First-principles data

I atom transfer from adsorbed SiBrI$_2$ to the Si-terminated C54-TiSi$_2$(111) surface, leaving SiBrI* by harmonic transition-state theory on rev-vdW-DF2 (remark: this method missed its lab check on barriers) -> log10 of the forward rate constant in s⁻¹ (200 °C) 11.5, log10 of the forward rate constant in s⁻¹ (300 °C) 11.6, log10 of the forward rate constant in s⁻¹ (400 °C) 11.7, log10 of the backward rate constant in s⁻¹ (300 °C, per site at unit coverages) 9.8
reaction Ru(C2H5)Cp(CO)2* → Ru(C2H5)Cp(CO)* + CO* on Ru(0001) precovered with 1.9 (Cp) per nm², slab cell with a surface area of 1.59 nm² by harmonic transition-state theory on RPBE//rev-vdW-DF2 (remark: may be too fast, as any rise to the separated fragments isn't counted; the reactant is unbound in this method, so this means little) -> log10 of the forward rate constant in s⁻¹ (200 °C) 13.0, log10 of the forward rate constant in s⁻¹ (300 °C) 13.1, log10 of the forward rate constant in s⁻¹ (400 °C) 13.1